Compound; System; Theory; Remark; (+3/+2) charge transition level above the VBM of amorphous InGaZnO4 [eV]
V_O with added N near the a-SiO2/a-InGaZnO4 interface (model 2); z = 2.3 Å into amorphous InGaZnO4, with z = 0 at interface 1; HISS; "one site in one model; a metastable level in HSE06; includes a wider rearrangement of the stack; an unsure charge correction; the same calculation in HSE06 missed its lab check"; 1.56